CdAl2Se2Te2 (C2), -3% biaxial strain in the (001) plane
functional: SevenNet-0 (machine-learned potential)
volume: 29 Å³/atom

W3MoS4Se4 (#156)
functional: GFN1-xTB (tight binding)
volume: 18 Å³/atom